Formula, Symmetry, Functional, Theoretical direct band gap [eV]
B₈P₆SbAs, Amm2, GW (G0W0 from r2SCAN), 1.841